Computed values

crystal & space group & system & functional & remark & result \\
\hline
a-HfO$_2$/1L-WS$_2$ heterostructure & - & W atom (bonded to 5 S at 2.37 to 2.41 Å; 2.4 Å from the defect's centre; 3.0 Å into the monolayer WS2 from the other interface) at an S vacancy (charge -1; spin moment 1 μB; 1.5 Å into the monolayer WS2 from the interface) in a stack & PBEsol ΔSCF on HSE06+D3(BJ) geometries & atoms' shifts narrowly missed their lab check; one small model of the interface; the mean of any spin-split line & W 4f core-level shift from the average line within undefected single-layer WS$_2$ -0.84 eV \\
bixbyite diindium trioxide & Ia$\bar{3}$, no. 206 & defect pair of a C dopant on an O site and a W dopant on an In site, charge +3, on the In site with 6 O at 2.13 to 2.23 Å, atom: W with 1 C at 1.90 Å and 5 O at 1.95 to 2.04 Å, part of the defect & HSE06 ΔSCF on r2SCAN geometries & such values missed their lab check, which had only other elements & W 4f core-level binding energy shift relative to substitutional W on the In site in charge state +3 -1.52 eV \\
amorphous HfO$_2$ sandwiched between W(110) electrodes with 6.2 additional O atoms/nm² & - & W atom (bonded to 1 H at 1.85 Å, 2 O at 2.14 to 2.18 Å and 6 W at 2.70 to 3.29 Å; bonded to the added H; in the electrode's outer plane) at interstitial H (1.2 Å outside the electrode's outer plane) in a stack & r2SCAN ΔSCF & atoms' shifts narrowly missed their lab check; one small model of the interface; the stack has a lower, rebuilt form & XPS binding-energy shift of W 4f from the same atom's defect-free value 0.10 eV \\